DFT (PBE) predicts that CaO3Sr2 (P-3m1) has an E_form of -2.79 eV per atom.
DFT (PBE) gives Pd3Cu3Sb2 (Pmm2) a volume per atom of 16.2 Å^3/atom.
r2SCAN meta-GGA predicts that Cu2S3Sn (Cm) (-1% axial strain in the [100] direction) has a calculated band-gap energy of 0.00 eV.
SCAN gives N2VW (P-3m1) an electronic DOS in a window of about ±0.2 eV centered on the Fermi energy of 0.495 states/eV per atom and an average Fermi velocity of 4.951 10⁵ m/s.